First-principles data

compound; symmetry; functional; C44 [GPa]; Poisson's ratio νH in the Hill approximation
Ba3HfSn2O9; No. 164; SevenNet-0+D3(BJ) (machine-learned potential); 90.05; 0.251